{"compound": "orthorhombic ScCuSnSe₂Te", "space_group": "#63", "method": "PBEsol", "computed E_gap [eV]": 0.00}
{"compound": "hexagonal intermetallic Ru₅Ir", "space_group": "#189", "method": "r2SCAN", "electronic DOS in a window of about ±0.4 eV centered on the Fermi energy [states/eV per atom]": 0.795}
{"compound": "orthorhombic K₂TlCl₃ (potassium thallium chloride)", "space_group": "#71", "system": "(001) face, slab thickness = 20.0 Å", "method": "HISS", "remark": "doubtful: it includes the strain energy of another functional's geometry", "specific surface energy [J m-2]": 0.26}
{"compound": "In3GaTe4", "space_group": "Pmmm", "system": "neutral Te vacancy (site 3 of 3), 32-atom cell, from the pure elements", "method": "PBEsol", "energy of formation [eV]": 1.50}
{"compound": "hexagonal intermetallic ScTi₃In₃(0001)", "space_group": "#176", "system": "slab thickness = 11.7 Å", "method": "HSE06", "electronic DOS in a window of about ±0.2 eV centered on the Fermi energy [states/eV per atom]": 0.534}
{"compound": "hexagonal TaNb₃C₂N₂", "space_group": "#187", "system": "neutral C self-interstitial (Cᵢ), periodic cell with 32 atoms", "method": "HSEsol+SOC", "electronic DOS in a window of about ±0.4 eV centered on the Fermi energy [states/eV per atom]": 0.230}
{"compound": "intermetallic Ca₂Pd₂In₃", "system": "(110)-oriented film, around 8 Å in thickness, indices relative to the ordered structure's axes", "method": "HSE06", "computed E_gap [eV]": 0.00}
{"compound": "Gd2SCl4", "space_group": "C2/c", "system": "neutral S-on-Cl antisite (next to 2 Gd), 28-atom cell, from the pure elements", "method": "HSE06", "remark": "doubtful: it includes the strain energy of another functional's geometry", "energy of formation [eV]": 2.73}